DFT results

amorphous Se0.47Sb0.4S0.13 | r2SCAN+rVV10 (remark: a learned potential made the glass; this method failed its lab check; its conductivities tend to be low) | Allen–Feldman thermal conductivity κAF at T = 600 K: 0.187 W/(m K)
amorphous silicon lanthanum oxynitride (Si0.76La0.24O1.414N0.31) | r2SCAN+rVV10 (remark: a learned potential made the glass; this method failed its lab check; its conductivities tend to be low) | Allen–Feldman thermal conductivity κAF at T = 100 K: 0.361 W/(m K) | Allen–Feldman thermal conductivity κAF at T = 150 K: 0.502 W/(m K) | Allen–Feldman thermal conductivity κAF at T = 200 K: 0.603 W/(m K) | Allen–Feldman thermal conductivity κAF at T = 250 K: 0.678 W/(m K) | Allen–Feldman thermal conductivity κAF at T = 400 K: 0.812 W/(m K) | Allen–Feldman thermal conductivity κAF at T = 500 K: 0.860 W/(m K)
amorphous Ta0.65Al0.27Hf0.08O2.19 | r2SCAN+rVV10 (remark: a learned potential made the glass; this method failed its lab check; its conductivities tend to be low) | Allen–Feldman thermal conductivity κAF at T = 100 K: 0.336 W/(m K) | Allen–Feldman thermal conductivity κAF at T = 150 K: 0.461 W/(m K) | Allen–Feldman thermal conductivity κAF at T = 200 K: 0.555 W/(m K) | Allen–Feldman thermal conductivity κAF at T = 250 K: 0.626 W/(m K) | Allen–Feldman thermal conductivity κAF at T = 400 K: 0.754 W/(m K) | Allen–Feldman thermal conductivity κAF at T = 500 K: 0.798 W/(m K)
amorphous Ta0.6Ba0.4O1.9 | r2SCAN+rVV10 (remark: a learned potential made the glass; this method failed its lab check; its conductivities tend to be low) | Allen–Feldman thermal conductivity κAF at T = 600 K: 0.538 W/(m K)
amorphous BNH (atomic ratio B:N:H = 49:21:30, mass density 2.272 g cm⁻³) | r2SCAN+rVV10 (remark: a learned potential made the glass; this method failed its lab check; its conductivities tend to be low) | Allen–Feldman thermal conductivity κAF at T = 100 K: 0.421 W/(m K) | Allen–Feldman thermal conductivity κAF at T = 150 K: 0.710 W/(m K) | Allen–Feldman thermal conductivity κAF at T = 200 K: 0.969 W/(m K) | Allen–Feldman thermal conductivity κAF at T = 250 K: 1.19 W/(m K) | Allen–Feldman thermal conductivity κAF at T = 400 K: 1.62 W/(m K) | Allen–Feldman thermal conductivity κAF at T = 500 K: 1.79 W/(m K)
amorphous BNH (atomic ratio B:N:H = 46:27:27, mass density 2.744 g cm⁻³) | r2SCAN+rVV10 (remark: a learned potential made the glass; the glass is under strong stress; this method failed its lab check; its conductivities tend to be low) | Allen–Feldman thermal conductivity κAF at T = 100 K: 0.484 W/(m K) | Allen–Feldman thermal conductivity κAF at T = 150 K: 0.888 W/(m K) | Allen–Feldman thermal conductivity κAF at T = 200 K: 1.27 W/(m K) | Allen–Feldman thermal conductivity κAF at T = 250 K: 1.60 W/(m K) | Allen–Feldman thermal conductivity κAF at T = 400 K: 2.29 W/(m K) | Allen–Feldman thermal conductivity κAF at T = 500 K: 2.56 W/(m K)
amorphous Si0.46Ge0.29Al0.13B0.12O1.88 | r2SCAN+rVV10 (remark: a learned potential made the glass; this method failed its lab check; its conductivities tend to be low) | Allen–Feldman thermal conductivity κAF at T = 100 K: 0.408 W/(m K) | Allen–Feldman thermal conductivity κAF at T = 150 K: 0.537 W/(m K) | Allen–Feldman thermal conductivity κAF at T = 200 K: 0.620 W/(m K) | Allen–Feldman thermal conductivity κAF at T = 250 K: 0.678 W/(m K) | Allen–Feldman thermal conductivity κAF at T = 400 K: 0.780 W/(m K) | Allen–Feldman thermal conductivity κAF at T = 500 K: 0.817 W/(m K)
amorphous Ti0.83Bi0.17Ox | r2SCAN+rVV10 (remark: a learned potential made the glass; this method failed its lab check; its conductivities tend to be low) | Allen–Feldman thermal conductivity κAF at T = 600 K: 1.23 W/(m K)
amorphous Se0.5As0.27Sb0.23 | r2SCAN+rVV10 (remark: a learned potential made the glass; this method failed its lab check; its conductivities tend to be low) | Allen–Feldman thermal conductivity κAF at T = 100 K: 0.147 W/(m K) | Allen–Feldman thermal conductivity κAF at T = 150 K: 0.156 W/(m K) | Allen–Feldman thermal conductivity κAF at T = 200 K: 0.159 W/(m K) | Allen–Feldman thermal conductivity κAF at T = 250 K: 0.161 W/(m K) | Allen–Feldman thermal conductivity κAF at T = 400 K: 0.163 W/(m K) | Allen–Feldman thermal conductivity κAF at T = 500 K: 0.163 W/(m K)
amorphous Si5Te50S45 | r2SCAN+rVV10 (remark: a learned potential made the glass; this method failed its lab check; its conductivities tend to be low) | Allen–Feldman thermal conductivity κAF at T = 100 K: 0.131 W/(m K) | Allen–Feldman thermal conductivity κAF at T = 150 K: 0.137 W/(m K) | Allen–Feldman thermal conductivity κAF at T = 200 K: 0.140 W/(m K) | Allen–Feldman thermal conductivity κAF at T = 250 K: 0.141 W/(m K) | Allen–Feldman thermal conductivity κAF at T = 400 K: 0.143 W/(m K) | Allen–Feldman thermal conductivity κAF at T = 500 K: 0.143 W/(m K)
amorphous Zn0.49Sn0.29Al0.12Ga0.1O1.4 | r2SCAN+rVV10 (remark: a learned potential made the glass; this method failed its lab check; its conductivities tend to be low) | Allen–Feldman thermal conductivity κAF at T = 600 K: 0.881 W/(m K)
amorphous Hf51Ta49 oxide | r2SCAN+rVV10 (remark: a learned potential made the glass; this method failed its lab check; its conductivities tend to be low) | Allen–Feldman thermal conductivity κAF at T = 100 K: 0.377 W/(m K) | Allen–Feldman thermal conductivity κAF at T = 150 K: 0.515 W/(m K) | Allen–Feldman thermal conductivity κAF at T = 200 K: 0.621 W/(m K) | Allen–Feldman thermal conductivity κAF at T = 250 K: 0.701 W/(m K) | Allen–Feldman thermal conductivity κAF at T = 400 K: 0.837 W/(m K) | Allen–Feldman thermal conductivity κAF at T = 500 K: 0.882 W/(m K)
amorphous Al61Hf39 oxide | r2SCAN+rVV10 (remark: a learned potential made the glass; this method failed its lab check; its conductivities tend to be low) | Allen–Feldman thermal conductivity κAF at T = 100 K: 0.385 W/(m K) | Allen–Feldman thermal conductivity κAF at T = 150 K: 0.588 W/(m K) | Allen–Feldman thermal conductivity κAF at T = 200 K: 0.750 W/(m K) | Allen–Feldman thermal conductivity κAF at T = 250 K: 0.873 W/(m K) | Allen–Feldman thermal conductivity κAF at T = 400 K: 1.08 W/(m K) | Allen–Feldman thermal conductivity κAF at T = 500 K: 1.15 W/(m K)
amorphous Y0.5Si0.29Zr0.21O1.75 | r2SCAN+rVV10 (remark: a learned potential made the glass; this method failed its lab check; its conductivities tend to be low) | Allen–Feldman thermal conductivity κAF at T = 100 K: 0.429 W/(m K) | Allen–Feldman thermal conductivity κAF at T = 150 K: 0.582 W/(m K) | Allen–Feldman thermal conductivity κAF at T = 200 K: 0.686 W/(m K) | Allen–Feldman thermal conductivity κAF at T = 250 K: 0.758 W/(m K) | Allen–Feldman thermal conductivity κAF at T = 400 K: 0.872 W/(m K) | Allen–Feldman thermal conductivity κAF at T = 500 K: 0.908 W/(m K)
amorphous Zn0.7Zr0.3O1.3 | r2SCAN+rVV10 (remark: a learned potential made the glass; this method failed its lab check; its conductivities tend to be low) | Allen–Feldman thermal conductivity κAF at T = 600 K: 1.01 W/(m K)
amorphous Se0.54As0.25Te0.21 | r2SCAN+rVV10 (remark: a learned potential made the glass; this method failed its lab check; its conductivities tend to be low) | Allen–Feldman thermal conductivity κAF at T = 100 K: 0.135 W/(m K) | Allen–Feldman thermal conductivity κAF at T = 150 K: 0.141 W/(m K) | Allen–Feldman thermal conductivity κAF at T = 200 K: 0.143 W/(m K) | Allen–Feldman thermal conductivity κAF at T = 250 K: 0.145 W/(m K) | Allen–Feldman thermal conductivity κAF at T = 400 K: 0.146 W/(m K) | Allen–Feldman thermal conductivity κAF at T = 500 K: 0.146 W/(m K)
amorphous Al0.55Ca0.26Si0.19O1.47 | r2SCAN+rVV10 (remark: a learned potential made the glass; this method failed its lab check; its conductivities tend to be low) | Allen–Feldman thermal conductivity κAF at T = 600 K: 1.28 W/(m K)
amorphous gallium indium oxide (Ga0.95In0.05O1.5) | r2SCAN+rVV10 (remark: a learned potential made the glass; this method failed its lab check; its conductivities tend to be low) | Allen–Feldman thermal conductivity κAF at T = 600 K: 1.02 W/(m K)
amorphous germanium-tellurium (40 at.% Ge and 60 at.% Te) | r2SCAN+rVV10 (remark: a learned potential made the glass; this method failed its lab check; its conductivities tend to be low) | Allen–Feldman thermal conductivity κAF at T = 600 K: 0.157 W/(m K)
amorphous Si0.837C0.163:H (8 at.% H, 2.190 g/cm3) | r2SCAN+rVV10 (remark: a learned potential made the glass; this method failed its lab check; its conductivities tend to be low) | Allen–Feldman thermal conductivity κAF at T = 600 K: 0.714 W/(m K)
amorphous Hf38Zr29La21Mg12 oxynitride with 40% N | r2SCAN+rVV10 (remark: a learned potential made the glass; this method failed its lab check; its conductivities tend to be low) | Allen–Feldman thermal conductivity κAF at T = 600 K: 0.867 W/(m K)
amorphous As38Ge31Se31 | r2SCAN+rVV10 (remark: a learned potential made the glass; this method failed its lab check; its conductivities tend to be low) | Allen–Feldman thermal conductivity κAF at T = 100 K: 0.166 W/(m K) | Allen–Feldman thermal conductivity κAF at T = 150 K: 0.178 W/(m K) | Allen–Feldman thermal conductivity κAF at T = 200 K: 0.184 W/(m K) | Allen–Feldman thermal conductivity κAF at T = 250 K: 0.186 W/(m K) | Allen–Feldman thermal conductivity κAF at T = 400 K: 0.189 W/(m K) | Allen–Feldman thermal conductivity κAF at T = 500 K: 0.190 W/(m K)
amorphous Si9Se91 | r2SCAN+rVV10 (remark: a learned potential made the glass; this method failed its lab check; its conductivities tend to be low) | Allen–Feldman thermal conductivity κAF at T = 600 K: 0.135 W/(m K)
amorphous In2O3-ZnO (molar ratio 71:29) | r2SCAN+rVV10 (remark: a learned potential made the glass; this method failed its lab check; its conductivities tend to be low) | Allen–Feldman thermal conductivity κAF at T = 600 K: 0.913 W/(m K)